Within r²SCAN, La4Cu3Au (Pmm2, orthorhombic) is found to have an electrons per atom (filled shells, Au 5d) of 9.5 and a band centre from the Fermi level (filled shells, Au 5d) of -5.23 eV.

MgNi2Ga2 (P-3m1) was studied in r²SCAN, where its elastic constant (C11) equals 179 GPa, its elastic constant (C12) equals 65.2 GPa, its elastic constant (C13) equals 66.1 GPa, its elastic constant (C33) equals 302 GPa, its elastic constant (C44) equals 37.2 GPa and its elastic constant (C14) equals 0.3 GPa.

SrAcTcN4 (P21/m) was studied in r²SCAN, where its bulk modulus equals 51 GPa.

Ba9In4N (I4/m, tetragonal) was studied in r²SCAN, where its resistivity times mean free path along worst axis equals 62.9 ×10⁻¹⁶ Ω m².

Within r2SCAN+rVV10 shifted to the HSE06 gap, Ag4GeTe3 (Cc, monoclinic) is found to have a refractive index at 589 nm (at 39° from a) of 3.78, a refractive index at 589 nm (at 35° from c) of 3.42 and a refractive index at 589 nm (along b) of 3.54.

Within r2SCAN shifted to the HSE06 gap, Cs2PoOF4 (Cmcm, orthorhombic) is found to have an onset of direct absorption at 1 per μm of 6.42 eV, a theoretical onset above band gap of 0.08 eV, an onset of direct absorption at 10 per μm of 6.51 eV, a direct absorption at 589 nm of 0.00 per μm and an efficiency of an ideal solar cell 0.5 μm thick by direct absorption of 0.0 %.

BaSrNBr (R3m, rhombohedral) was studied in r2SCAN+rVV10, where its formation energy equals -1.53 eV/atom.

HfNb2Co9 (R-3m, rhombohedral) was studied in r²SCAN, where its resistivity times mean free path along worst axis equals 16.7 ×10⁻¹⁶ Ω m² and its spin polarisation of current equals 25 %.

Pr5GeSi2 (I4/mcm) was studied in r²SCAN, where its states at the Fermi level per eV per atom of its element (Pr 5d) equals 0.83, its states at the Fermi level per eV per atom of its element (Ge 4s) equals 0.020, its states at the Fermi level per eV per atom of its element (Ge 4p) equals 0.17 and its states at the Fermi level per eV per atom of its element (Si 3p) equals 0.14.

Within r2SCAN+rVV10, BaSrCl4 (R-3m, rhombohedral) is found to have a mean Bader basin volume (Ba) of 26.0 Å³, a mean Bader basin volume (Sr) of 19.0 Å³ and a mean Bader basin volume (Cl) of 32.4 Å³.

Within r²SCAN, La3NiGeS7 (P1) is found to have an energy above hull of 15 meV/atom, a cohesive energy of 5.18 eV/atom and a density of 4.67 g/cm³.

Cd2Sb2O7 (Fd-3m, cubic) was studied in r²SCAN, where its electron density of states mass equals 0.23 m_e, its effective density of conduction states at 300 K equals 2.7e+18 per cm³, its distance to the next conduction band equals 2.83 eV, its hole mass equals 4.1 m_e, its hole density of states mass equals 18 m_e and its effective density of valence states at 300 K equals 2e+21 per cm³.

MgAuGa (P-62m) was studied in r²SCAN, where its shear modulus equals 33.7 GPa, its Young's modulus equals 89.5 GPa, its Poisson ratio equals 0.33, its density equals 9.11 g/cm³, its hydrostatic bulk modulus equals 80.1 GPa and its universal anisotropy index equals 1.3.

Sc4MgNi (F-43m, cubic) was studied in r²SCAN, where its states at the Fermi level per eV per atom of its element (Sc 3d) equals 0.97 and its states at the Fermi level per eV per atom of its element (Ni 3d) equals 0.27.

KCrV2O7 (P2/c, monoclinic) was studied in r2SCAN+U, where its elastic constant (C46) equals -16.6 GPa.

C10H14N8O4S2 (P21/c, monoclinic) was studied in r2SCAN+rVV10, where its distance to the next valence band equals 0.00 eV.

Within r²SCAN, MgCu4ZnGa2 (P4/mmm, tetragonal) is found to have an absorption of a small sphere in water (400 to 700 nm) of 11 μm²/μm³ and an absorption of a small sphere in water (700 to 1350 nm) of 6.3 μm²/μm³.

Within r2SCAN+rVV10, NaMgSbCl6 (P-31c) is found to have an electron mass (in the ab plane) of 1.1 m_e and an electron mass (along c) of 10 m_e.

TiTa (P21/m, monoclinic) was studied in r²SCAN, where its elastic constant (C11) equals 248 GPa, its elastic constant (C12) equals 110 GPa, its elastic constant (C13) equals 110 GPa, its elastic constant (C22) equals 211 GPa, its elastic constant (C23) equals 106 GPa and its elastic constant (C33) equals 212 GPa.

Within r²SCAN, neighborite (NaMgF3) is found to have a hole mass (along b) of 11 m_e, a hole mass (along a) of 11 m_e and a hole mass (along c) of 14 m_e.

Within r²SCAN, SrLaCuRuO6 (Pc) is found to have an electron density of states mass of 2.0 m_e, an effective density of conduction states at 300 K of 7.3e+19 per cm³, a distance to the next conduction band of its spin of 0.10 eV, a hole mass of 1.0 m_e, a hole density of states mass of 3.4 m_e and an effective density of valence states at 300 K of 1.6e+20 per cm³.

Ca2YbRuO6 (P21/c, monoclinic) was studied in r2SCAN shifted to the HSE06 gap, where its refractive index at long wavelengths equals 2.24, its electronic permittivity equals 5.02, its refractive index at 589 nm equals 2.37, its birefringence at long wavelengths equals 0.029, its birefringence at 589 nm equals 0.045 and its onset of direct absorption at 1 per μm equals 2.72 eV.

Within r²SCAN, EuGaTeO6 (P-31c, trigonal) is found to have a site moments (Eu) of 5.98 μB.

Within r²SCAN, Ta3Mo4Cr (P4/mmm, tetragonal) is found to have a mean Bader basin volume (Ta) of 15.2 Å³, a mean Bader basin volume (Mo) of 17.4 Å³ and a mean Bader basin volume (Cr) of 12.2 Å³.